| Crystal | System | Functional | Remark | per-atom atomisation energy of the adsorbed cluster into gas-phase atoms, leaving the clean slab [eV] |
|---|---|---|---|---|
| Sn_2 cluster on a 1T-HfS2 monolayer | lowest-energy structure found, unreacted with the surface | DFT-PBEsol | the same calculation in r2SCAN+rVV10 missed its lab check; the program warned about an electronic state | 2.56 |
| 4-atom platinum cluster on oxygen-covered W(110) (1/2 monolayer, three-fold hollows, 2×1) | lowest-energy structure found, unreacted with the surface | DFT-PBEsol | the same calculation in r2SCAN+rVV10 missed its lab check; a larger cell may hold a lower, longer shape; rests on an intact structure that is metastable against reacting with the surface; the program warned about an electronic state | 5.75 |
| a 4-atom Sn cluster on bare TiC(100) | lowest form found, unreacted with the surface | DFT-PBEsol | the same calculation in r2SCAN+rVV10 missed its lab check; the program warned about an electronic state | 4.02 |
| In_4 cluster on a 1T-PtSe2 monolayer | lowest-energy structure found, unreacted with the surface | r²SCAN+rVV10 in VASP | this method missed its lab check | 1.98 |